Cs2GeClBr5 [I4mm, #107]
functional: DFT-HSE06
calculated VBM–CBM gap: 2.30 eV